According to DFT (r2SCAN), As2 Ba1 Sc2(101) (I4/mmm) (12.5 Å slab) has a surface energy γ of 0.89 J/m^2.
According to PBEsol+D3(BJ), a neutral Al-on-Sb antisite (site 2 of 2) in Al5 P2 Sb3 (I-4m2) (50-atom host supercell, chemical potentials taken from the elemental phases) (remark: doubtful: it includes the strain energy of another functional's geometry) has a formation energy E_f of 2.82 eV.
According to HSE06+D3, a two-dimensional (2D) nanosheet of In1 S3 Si1 (P-31m) (2-layer-thick film) has a cleavage energy of 0.21 J/m^2.
According to TASK, B3 V1 (R-3m) has an average DOS within approximately ±0.2 eV of the Fermi level of 0.138 states/eV per atom.